DFT results

When Cu4B4TeSSe6 [P1] is calculated with r2SCAN meta-GGA, the harmonic mean of the directional hole effective masses is 0.383 m_0.

We ran GGA-PBEsol on PtNi3La4O10 [P-1] and found that its electronic DOS in a window of about ±0.4 eV centered on the Fermi energy is 0.218 states/eV per atom, its degree of spin polarisation around EF is -31.71 % and its maximum local spin moment is 1.264 Bohr magnetons.

When HgCd3SeS3 [Imm2] is calculated with Stillinger-Weber (force field), the G_Hill is 34.25 GPa, the VRH Young's modulus is 86.38 GPa, the max. Γ phonon freq. (computed cell) is 367.6 1/cm, the configurational energy (Amm2 ordering taken as zero) is -2.352 meV atom⁻¹, the Poisson's ratio νH in the Hill approximation is 0.261 and the polycrystalline longitudinal elastic wave velocity vl is 4.281 km/s.

When Zr3Se2Te4 [P-3m1] (-2.25% (0001) biaxial strain) is calculated with r²SCAN+rVV10 (remark: doubtful), the strain energy Es is 9.047 meV atom⁻¹.